formula	space group	method	result
CN2OZr4	P2/m, #10	r2SCAN	average Bader charge of Zr 1.93 e; average Bader charge of C -2.23 e; average Bader charge of O -1.52 e; average Bader charge of N -1.98 e
F6MgSi	Fm-3m, #225	r2SCAN	average Bader charge of Mg 1.82 e; average Bader charge of Si 3.44 e; average Bader charge of F -0.88 e
cubic CdF3Rb	Pm-3m, #221	r2SCAN	average Bader charge of Rb 0.91 e; average Bader charge of Cd 1.50 e; average Bader charge of F -0.80 e
C16H12N2	P21/c, #14	r²SCAN+rVV10	average Bader charge of C 0.12 e; average Bader charge of H 0.05 e; average Bader charge of N -1.28 e